Hf2Ta3, (001)-oriented film, approx. thickness: 9 Å, orientation: {433} (parent cubic basis)
functional: vdW-DF2
calculated bandgap energy: 0.00 eV

MnFeSn4 (space group I422, #97), (100) slab, film thickness 9.7 Å
functional: hybrid DFT (HSE06)
D(E) averaged from about 0.2 eV below to about 0.2 eV above E_F: 0.449 states/eV per atom
electron spin polarization in an energy window around E_F: -27.72 %
maximum atom-resolved spin moment: 4.066 μB

MgTiCu4 (space group F-43m, #216), neutral Mg vacancy defect (VMg), supercell size: 24 atoms, reference: pure elements
functional: rev-vdW-DF2
remark: doubtful: it includes the strain energy of another functional's geometry
formation energy E_f: 1.93 eV

Sc4Ru3Si (space group P4/mmm, #123), (110) slab, film thickness 6.9 Å
functional: optB88-vdW
vacuum work function: 4.48 eV

Ti3Ir2Si3 (space group Cmcm), Cu substituting for Ir, 1 in 12
functional: DFT (r2SCAN)
energy of substitution: 1.37 eV

LaY4Al5 (space group P4/mmm, #123), (101) slab, film thickness 10.6 Å
functional: DFT (r2SCAN)
vacuum work function: 3.40 eV

B4TeSe3S4 (space group P1)
functional: r2SCAN+D3(BJ)
electron band mass: 1.72 m_e

HfRuPtSi2 (space group I-4m2), (100) surface, 7.9 Å film
functional: r2SCAN+rVV10+SOC
vacuum work function: 4.81 eV

ordered Zn1.5Hg0.5GeTe4 (space group C2, #5)
functional: DFT (r2SCAN)
mixing energy relative to Hg2GeTe4 and Zn2GeTe4 in the I-4 structure: 0.949 meV/atom

Ca2GeP2 (space group Cmc21), (100) surface, 3.8 Å film
functional: r2SCAN+D3(BJ)
CBM depth below vacuum: 1.67 eV

Co2Pt2Cu3 (space group C2/m, #12)
functional: EAM (force field)
remark: without LO-TO splitting
highest Γ-point phonon frequency: 269 1/cm

Ag4In (space group R-3m)
functional: HSEsol
calculated bandgap energy: 0.00 eV

Ag4CuIn (space group P3m1, #156), (11-20) slab, film thickness 5.9 Å
functional: DFT (r2SCAN)
surface energy γ: 0.82 J/m2

TaNb3Au8 (space group Immm)
functional: hybrid DFT (HSE06)
calculated bandgap energy: 0.00 eV

V4GaC2 (space group Cmcm, #63), Cd-for-Ga substitution (Cd(Ga)), sublattice concentration 1/6
functional: SevenNet-l3i5 (machine-learned potential)
energy of substitution: 1.78 eV

TaCu2Al (space group P4mm, #99), (110) slab, film thickness 4.0 Å
functional: HISS
vacuum work function: 4.36 eV

V2Pt3 (space group I4/mmm, #139), neutral Pt-on-vanadium antisite (Pt(V)), 25-atom supercell
functional: DFT (r2SCAN)
mean outward relaxation of the nearest neighbours around the defect: 0.026 angstrom
maximum atomic displacement in the host lattice: 0.043 angstrom

Mn2Co4Ga2C (space group I4/mmm, #139), (101) slab, film thickness 12.6 Å
functional: DFT-PBEsol
surface energy γ: 2.23 J/m2

Nb2Mo5W (space group Immm)
functional: MACE-MPA-0 (machine-learned potential)
V/N: 16.3 Å³ per atom

V2TaNb2C5 (space group C2/m, #12)
functional: SG4
calculated bandgap energy: 0.00 eV

inverse Heusler Mn2CoGe (space group F-43m), Ni substituting for Ge, 1 in 8
functional: DFT-PBEsol
remark: doubtful
lattice parameter a: 5.639 angstrom
mean dopant–neighbour distance over the 8 closest atoms: 2.446 angstrom
volume change per atom: -0.431 %

Sc3InN4 (space group I4/mmm)
functional: DFT-PBEsol
heat of formation: -1.48 eV per atom

TaRh6Pt5 (space group Cmmm), (010) surface, 5.8 Å film
functional: MACE-MPA-0 (machine-learned potential)
surface energy γ: 1.90 J/m2

Zr2AuAg (space group I4/mmm, #139), (100) slab, film thickness 8.5 Å
functional: HISS
remark: doubtful
D(E) averaged from about 0.2 eV below to about 0.2 eV above E_F: 0.868 states/eV per atom

MnNiGe (space group Pnma, #62), (001) slab, film thickness 3.5 Å
functional: DFT (r2SCAN)
vacuum work function: 4.08 eV

ordered Cs2PdTe0.5Se1.5 (space group Pm, #6)
functional: hybrid DFT (HSE06)
heat of formation: -1.01 eV per atom

ordered AlAs0.5Sb0.5 (space group R-3m, #166), (010) slab, film thickness 5.7 Å
functional: DFT (r2SCAN)
vacuum work function: 4.13 eV

Hf5AlPb2, (101)-oriented film, thickness ≈ 7 Å, Sn substituted for the outermost Pb
functional: hybrid DFT (HSE06)
D(E) averaged from about 0.2 eV below to about 0.2 eV above E_F: 0.488 states/eV per atom

ordered Sc3Mg0.5Zn0.5O (space group Fm-3m, #225)
functional: SevenNet-l3i5 (machine-learned potential)
V/N: 17.5 Å³ per atom

ordered Ga0.5Al0.5P0.25As0.75 (space group Fmm2, #42), Si-for-As substitution (SiAs) (site 1 of 2), sublattice concentration 1/12
functional: DFT (r2SCAN)
energy of substitution: 2.15 eV

TiGa2F8 (space group C2/m, #12), (010) slab, film thickness 3.4 Å
functional: HISS+SOC
calculated direct band gap: 4.808 eV

Bi2Sb4S2Te7 (space group P3m1, #156), neutral S vacancy defect (VS) (3-fold site), 45-atom supercell
functional: HSE06+D3(BJ)
calculated E_gap (HOMO-LUMO): 0.055 eV